| Crystal | Space group | Case | Theory | Remark | Largest atomic moment, m_max [μ_B] | Minimum atomic magnetic moment m_min (negative when opposite to the largest moment) [μ_B] | Signed sum of atomic magnetic moments in the 18-atom cell [μ_B] |
|---|---|---|---|---|---|---|---|
| Rh | No. 225 | free-standing (111) slab, 3.95 nm thick,, thickness of 18 atomic planes | DFT (r2SCAN) | magnetic here, unlike the bulk, perhaps spuriously; functionals differ widely on its moments | 0.28 | -0.06 | 0.68 |